{"formula": "MoVTe4", "sg": "P-3m1", "case": "+2% biaxial strain in the (0001) plane, other dimensions held", "xc": "r2SCAN+rVV10", "magnetic moment per atom [μ_B/atom]": 0.17}
{"formula": "Cs2Ag3FeO4", "sg": "Ibam", "xc": "r2SCAN", "magnetic moment per atom [μ_B/atom]": 0.00}
{"formula": "Gd3Te2F4", "sg": "I4/mmm", "xc": "PBEsol", "magnetic moment per atom [μ_B/atom]": 2.24}
{"formula": "NpRu2Si2", "sg": "I4/mmm", "xc": "LDA", "magnetic moment per atom [μ_B/atom]": 0.68}
{"formula": "FeAu2In", "sg": "Pmmm", "case": "uniaxial strain ∥ [100]: +3%", "xc": "HSE06", "magnetic moment per atom [μ_B/atom]": 0.00}
{"formula": "KRuO3", "sg": "P21/c", "case": "+0.5% (001) biaxial strain", "xc": "r2SCAN+D3(BJ)-ATM", "magnetic moment per atom [μ_B/atom]": 0.20}
{"formula": "VBiO3", "sg": "Pm-3m", "case": "with the lattice vectors of AlBiO3", "xc": "SCAN", "magnetic moment per atom [μ_B/atom]": 0.36}
{"formula": "MnRu3Co", "sg": "I4mm", "case": "with the lattice vectors of MnFe3Co", "xc": "PBEsol", "magnetic moment per atom [μ_B/atom]": 0.72}